Compound, Symmetry, System, Theory, Result
sodium lithium calcium phosphide (Na2Li2CaP2), R-3m, -, r2SCAN meta-GGA, formation energy -0.8 eV/atom
ordered Mg0.25Zn0.75O, P-4m2, under biaxial strain of +1% in the (001) plane, PET-OMat-S (machine-learned potential), volume 12 Å³/atom
Ga2CuLiSe2S2, C2, "biaxially strained by +2.4% in the (010) plane, cell otherwise fixed", HSE06 hybrid DFT, calculated band gap 2.3 eV
AlIn2PSb2, Imm2, -, r2SCAN meta-GGA, volume 30 Å³/atom